* Ta$_2$Ge (space group I4/mcm), $\mathrm{Sn_{Ge}}$, 12.5% Sn doping: r²SCAN density of electronic states g(E) within roughly 0.4 eV on either side of the Fermi level 0.571 states/eV per atom
* Heusler HfCo$_2$Sn, $\mathrm{Fe_{Co}}$, on 1 of 16 sublattice sites: HSE density of electronic states g(E) within roughly 0.4 eV on either side of the Fermi level 0.347 states/eV per atom, near-E$_F$ spin polarization -25.01 %, total magnetization of the cell 16.15 Bohr magnetons, maximum local spin moment 1.641 Bohr magnetons
* ordered Sn$_{0.25}$Ge$_{0.75}$ (space group I$\bar{4}$2d): MS-B86bl density of electronic states g(E) within roughly 0.4 eV on either side of the Fermi level 0.046 states/eV per atom
* RhAl$_3$ (space group P4$_2$/mnm), neutral $\mathrm{V_{Rh}}$, simulation box of 32 atoms: MS0 density of electronic states g(E) within roughly 0.4 eV on either side of the Fermi level 0.228 states/eV per atom